DFT results

Compound	Symmetry	System	Functional	Remark	Result
CoYF5	C2/c, monoclinic	S_F defect (2-fold site), 1 in 20	r2SCAN+rVV10	-	cell spin magnetic moment 13 μB; largest atomic spin magnetic moment 2.752 μB
NaAgC2N2	R-3m	Hg substituting for Ag, 1 in 4	r2SCAN+D3(BJ)	doubtful: the moment doesn't fit the electron count, so bands are partly filled on this k-mesh	cell spin magnetic moment 0.555 μB; largest atomic spin magnetic moment 0.017 μB
ZnHgCdSe3	P3m1, trigonal	Cu_Zn defect (site 1 of 2), 1 in 6	DFT-LDA	doubtful: the moment doesn't fit the electron count, so bands are partly filled on this k-mesh	cell spin magnetic moment 0.742 μB; largest atomic spin magnetic moment 0.205 μB
K2NiF4-type strontium orthotitanate	-	Gd_Ti defect, 1 in 5	PBEsol+SOC	-	cell spin magnetic moment 5.978 μB; largest atomic spin magnetic moment 6.431 μB; largest single-atom μ_orb (magnitude) 0.024 μB
Ga6AlN7	Cm	neutral Ga vacancy (site 1 of 6), 28-atom cell	DFT (PBEsol)	-	cell spin magnetic moment 3 μB; largest atomic spin magnetic moment 0.528 μB
moganite (silica)	C2/c, monoclinic	Li_Si defect (site 2 of 2), 1 in 18	r2SCAN meta-GGA	-	cell spin magnetic moment 3 μB; largest atomic spin magnetic moment 0.682 μB
Mg3Cd2Zn2O7	Cm	Ag substituting for Zn (site 1 of 2), 1 in 6	mTASK	-	cell spin magnetic moment 0.999 μB; largest atomic spin magnetic moment 0.352 μB
MgZn2O3	I-4m2	neutral Mg vacancy, 30-atom cell	DFT (PBEsol)	-	cell spin magnetic moment 1.999 μB; largest atomic spin magnetic moment 0.223 μB
manganese diboride	P6/mmm, hexagonal	F_B defect, 1 in 16	HSE06 hybrid DFT	-	cell spin magnetic moment 1.249 μB; largest atomic spin magnetic moment 3.466 μB
Li2TiF6	P-31m	neutral Li vacancy, 27-atom cell	DFT (PBEsol)	-	cell spin magnetic moment 1 μB; largest atomic spin magnetic moment 0.153 μB
4H-SnS2	P63mc	Au substituting for Sn, 1 in 18	DFT-LDA	doubtful: the moment doesn't fit the electron count, so bands are partly filled on this k-mesh	cell spin magnetic moment 0.506 μB; largest atomic spin magnetic moment 0.100 μB
rock-salt radium oxide	-	Cs_Ra defect, 1 in 16	MS-B86bl	doubtful	cell spin magnetic moment 0.994 μB
TiHfSi2O8	C222, orthorhombic	V_Hf^{0} defect, 48-atom cell	DFT (PBEsol)	-	cell spin magnetic moment 4 μB; largest atomic spin magnetic moment 0.842 μB
mercuric oxide	P3_221, trigonal	As_O defect, 1 in 12	PBEsol+SOC	-	cell spin magnetic moment 0.994 μB; largest atomic spin magnetic moment 0.249 μB; largest single-atom μ_orb (magnitude) 0.017 μB
MgVO3	Cmcm	Zn substituting for V, 12.5% Zn	r2SCAN meta-GGA	-	cell spin magnetic moment 5 μB; largest atomic spin magnetic moment 0.741 μB
Bi3SbS3Te3	Cm, monoclinic	P_S defect (next to 3 Bi), 1 in 9	HSE06+D3(BJ)	doubtful	cell spin magnetic moment 0.500 μB; largest atomic spin magnetic moment 0.073 μB